DFT results

wurtzite aluminum nitride, substitutional Ga impurity at the Al site next to a substitutional Ge impurity at the Al site, charge -1, atom: Ge with 3 N at 2.01 to 2.02 Å, part of the defect by r2SCAN ΔSCF (remark: such values missed their lab check) => Ge 2p XPS chemical shift vs. Ge on the Al site (q = +1) -2.63 eV, Ge 2p initial-state CLS vs. Ge_Al (q = +1) -2.42 eV, final-state contribution to the Ge 2p core-level shift relative to Ge on the Al site in charge state +1 -0.21 eV
Ge(001) with an overlayer of HfO$_2$, Ge atom (bonded to 1 F at 1.82 Å and 3 Ge at 2.42 to 2.58 Å; bonded to the added F; 0.8 Å into the Ge from the interface) at a Ge dangling bond (backed by three Ge) with added F (charge 0; at the interface) in a stack by HSE06 ΔSCF (remark: atoms' shifts narrowly missed their lab check; one small model of the interface) => Ge 2p core-level shift relative to the mean binding energy inside defect-free Ge 0.79 eV